Calculated properties

monoclinic Sr8Pd2Au [C2/m] by r²SCAN => D(EF) with spin-orbit interaction 0.65 per eV per atom
cubic CaCo4Sn12 [Im-3] by r²SCAN => D(EF) with spin-orbit interaction 0.54 per eV per atom